DFT results

| Compound | Symmetry | Case | Functional | Remark | Result |
|---|---|---|---|---|---|
| pristine TiN(100) | - | pentakis(dimethylamido)tantalum adsorbed, in-plane cell area 1.16 nm² | r2SCAN+rVV10 | crowded by its periodic images | shortest Ta–N distance between the molecule and the surface (Ta in the molecule, N in the surface) 2.21 Å; shortest N–Ti distance between the molecule and the surface (N in the molecule, Ti in the surface) 2.19 Å; relative lengthening of the molecule's most elongated Ta-N bond upon adsorption 17 %; Bader charge of the adsorbate -0.59 e |
| perovskite SrTiO3 with 1 Hf for Ti in 4 formula units | - | (001) film at -2% biaxial strain, space group P4, pseudocubic axes a ≤ b | GGA-PBEsol | the same calculation in PBEsol on the r2SCAN+rVV10 structure missed its lab check; for one orientation of the dopants | optical dielectric constant along the a axis 5.68; optical dielectric constant along the b axis 5.68; high-frequency dielectric constant along c 5.39 |
| N dangling bond bonded to three Ga in the Al2SiO5/GaN(0001) interfacial region | - | 1.3 Å deep in GaN, interface 2, N-face (000-1) GaN/Al2SiO5 | TASK | one site in one model; shallow levels aren't counted | energetically favoured charge state with EF at the top of the GaN valence band 0.00 e; q(EF = E_CBM), GaN -1 e |
| vacancy of As beside a vacancy of As in free-standing monolayer arsenene (buckled honeycomb) | - | - | rev-vdW-DF2 | a lower state was found; such values missed their lab check | charge-state transition level (1+/0) referenced to the VBM -1.20 eV; charge-state transition level (1+/0) under the CBM 2.76 eV; CTL (+1/0) w.r.t. vacuum -6.69 eV; charge-state transition level (0/1-) referenced to the VBM 1.51 eV; charge-state transition level (0/1-) under the CBM 0.05 eV; CTL (0/-1) w.r.t. vacuum -3.98 eV |
| beta-Si3N4 | - | Zn at an interstitial site | DD-RSH-CAM | a lower state may be missing; a charge may not be stable; the carriers may be the host's own; this method missed its lab check | charge-state transition level (2-/3-) referenced to the VBM 6.72 eV; charge-state transition level (2-/3-) under the CBM 0.16 eV |
| Cl-covered W(110) (3.5 Cl atoms per nm² on the terrace) | - | etch step *WOCl3 + *Cl → WOCl4(g) (the W is an adatom, and takes Cl from the terrace), 1.13 nm² slab cell | r2SCAN+rVV10 | the saddle covers only part of the step; the saddle may be that of another motion | QTAIM charge of the reacting Cl atom in the transition state -0.57 e |
| amorphous In-Zn oxide (In:Zn = 1:1) | - | Zn atom (bonded to 4 O; 3.01 Å from the defect) at interstitial H (charge +1; as a hydroxyl; nearest metals Zn at 2.5 Å, Zn at 2.6 Å, Zn at 2.6 Å, Zn at 2.7 Å and Zn at 2.7 Å) | HSE06 on r2SCAN geometries | such values missed their lab check; a learned potential made the glass; the structure isn't a minimum in HSE06; includes a lasting rearrangement of the glass | C_Q (e²qQ/h) of ⁶⁷Zn 10.9 MHz |
| neutral Br atom interacting with a second neutral Br atom in vacuum | - | for the lowest-energy unrestricted determinant found | scalar-relativistic r2SCAN | spin-contaminated, so the true ground state's may differ | net number of unpaired electrons at 0.4 Å 0.00 |
| zinc-blende Si0.5Ge0.5 | F-43m | substitutional Pt impurity at the Si site, ordered compound, not a random alloy, M_tot(q = +1) = 1 μB, M_tot(q = 0) = 2 μB | HSE | the same atoms are lower as another defect; the spin is unsure; such values missed their lab check | photoluminescence linewidth at 0 K for recombination of a conduction-band electron with the defect in charge state +1 0.09 eV; PL FWHM (0 K, hole capture, initial charge 0) 0.08 eV |
| polar Pca2₁ phase of Hf0.5Zr0.5O2 with 3.12 cat.% Mg and compensating vacancies on 1.56% of O sites | - | (111) film, in-plane biaxial strain +2%, a single quasi-random Zr16Hf15MgO63 configuration, best (lowest) unconstrained path found for reversing P in 32 f.u. | HSE06 on r2SCAN+rVV10 geometries | the saddle is unconfirmed | calculated band-gap energy (at the transition state) 5.70 eV |
| one Cu adatom on the Ru(0001) surface biaxially compressed by 1.5% | - | - | r2SCAN+rVV10 | the program warned about an electronic state | shortest distance to an Ru atom at the transition state of the lowest-barrier hop 2.43 Å; zTS − z_top(clean) for the lowest-barrier hop 1.99 Å; net Bader charge at the saddle point of the lowest-energy hopping path 0.09 e; abs(ms) of the adatom from Hirshfeld partitioning, saddle point of the lowest-barrier hop 0.00 μ_B |
| CH3CH2CH2 adsorbed on Si-terminated NiSi2(111) | - | - | RPBE//rev-vdW-DF2 | the same calculation in rev-vdW-DF2 missed its lab check | E_f (vs. CH4(g), H2(g)) 1.77 eV |
| gas-phase dissociative electron attachment e⁻ + Si(SiMe3)F3 → Si(SiMe3)F2⁻ + F | - | - | ωB97M-V//ωB97X-D3(BJ) | not checked against measurements | thermochemical threshold Eth(0 K) 5.20 eV |
| amorphous mixed oxide of indium, gallium and zinc in the atomic proportions 1:3:2 | - | Ga atom (bonded to 4 O; 3.94 Å from the defect) at an O vacancy holding one H (charge -1; as H on metal; the missing O was bonded to 1 In and 3 Ga; nearest metals Ga at 1.8 Å, Ga at 2.2 Å, In at 2.2 Å, Ga at 2.4 Å and Ga at 3.0 Å) | HSE06 on r2SCAN geometries | such values missed their lab check; a learned potential made the glass; metals trap two of the electrons, and in HSE06 such forms are almost never as stable as charge +1; includes a lasting rearrangement of the glass | C_Q(⁷¹Ga) -18.0 MHz |
| In4AsP3 | P-43m | interstitial Ti, an ordered alloy | r2SCAN+rVV10 with HSE06 band edges | a lower state may be missing; a further charge may be stable | lowest stable charge state q 0.00 e |
| LaRu2Ge2 | I4/mmm | crystal structure from r2SCAN | LAK | - | G/A (ballistic) across (001) 0.596 ×10¹⁵ S/m²; G/A (ballistic) across (100) 0.335 ×10¹⁵ S/m²; G/A (ballistic) across (110) 0.357 ×10¹⁵ S/m²; G/A (ballistic) across (101) 0.394 ×10¹⁵ S/m²; G/A (ballistic) across (111) 0.365 ×10¹⁵ S/m² |
| ZnEt2 adsorbed on amorphous Al2O3 with 7.2 OH per nm² | - | coverage 0.45 per nm², reacted: split into ZnC2H5 (on O) and C2H5 (on Al), 1 Zn-C bond opened | HSE06-D3//r2SCAN+rVV10 | not checked against measurements; one small patch, and a learned potential made the glass; the surface is metastable, as it has a lower form; other products may be lower | E_ads for reactive adsorption from the gas phase (negative if exothermic) -1.44 eV |
| slab of GaN with Si3N4-covered polar faces | - | N atom (bonded to 3 Ga at 1.84 to 1.85 Å; 0.9 Å into the GaN from the interface at the N face (000-1) of GaN) in a stack | PBEsol ΔSCF on HSE06 geometries | atoms' shifts narrowly missed their lab check; one small model of the interface | N 1s BE shift (reference: mean peak position inside the GaN) -1.06 eV; initial-state contribution to the N 1s core-level shift relative to the mean line inside the GaN -1.16 eV; final-state contribution to the N 1s core-level shift relative to the mean line inside the GaN 0.10 eV |
| H at an interstitial site near the interface between (0001)-oriented 4H-SiC and its Al2O3 overlayer | - | 2.0 Å into the amorphous Al2O3 from interface 1, the Si face, (0001), of 4H-SiC against Al2O3, bonded to 1 O at charge +1, bonded to 2 Al at charge -1 | HSE | one site in one model | M_tot (spin) for charge state -1 0.00 μ_B; nearest-neighbour distance of the H atom (H–Al), q = -1 1.642 Å; intrinsic atomic orbital (IAO) partial charge of H in charge state -1 -0.27 e |
| aqueous oxidation of the Si-Si bond of SiH2(OH)-SiH2CH3 (a cluster model of carbon-doped silicon) by HO2⁻ | - | 1 M etchant, +3 explicit H2O, multi-step oxidation | ωB97M-V/SMD//B3LYP-D4 | this method missed its lab check | gas-phase electronic term ΔE‡_gas of the Gibbs energy of activation at 25 °C 21.5 kJ/mol; continuum solvation component of the Gibbs free energy barrier at 25 °C 9.8 kJ/mol; zero-point vibrational energy (ZPVE) contribution to the Gibbs energy of activation at 25 °C -1.5 kJ/mol; thermal enthalpy component of the free energy barrier at 25 °C -2.3 kJ/mol; −TΔ‡S (25 °C) 8.2 kJ/mol |
| an adlayer of SiF on Si-terminated C49-TiSi2(021) (axes a < c < b) | - | 1.36 nm² cell | RPBE//rev-vdW-DF2 | not checked against measurements; at best metastable in rev-vdW-DF2 | Ē_f per adsorbate (θ = 13.3 nm⁻², zero of energy: HF(g), SiH4(g), H2(g)) -0.58 eV |
| amorphous mixed oxide of indium, gallium and zinc in the atomic proportions 5:1:6 | - | In atom (with a share of the trapped electrons; neighbours O at 2.08, 2.12 and 2.17 Å; nearest metal Zn at 2.58 Å; 1.5 Å from the defect) at an O vacancy (charge 0; the missing O was bonded to 1 In and 3 Zn; nearest metals In at 1.5 Å, Zn at 1.8 Å, Zn at 1.9 Å, Zn at 2.6 Å and Zn at 3.0 Å) | HSE06 ΔSCF on r2SCAN geometries | not checked against measurements; a learned potential made the glass | In 3d binding energy relative to the average for indium in the defect-free film -0.29 eV |
| CaRh6As4 | P-6m2 | r2SCAN structure | GGA-PBEsol | - | average Fermi velocity 3.36 ×10⁵ m/s |
| Ti_Ga-H complex near the a-Al2O3/a-InGa3Zn2O8 interface | - | 2.2 angstroms inside the InGa3Zn2O8 (amorphous) from interface 1 | r²SCAN | one site in one model; not checked against measurements | ΔE_pass relative to H2 molecules, EF at mid-gap of a-InGa3Zn2O8 (negative = exothermic) -1.26 eV |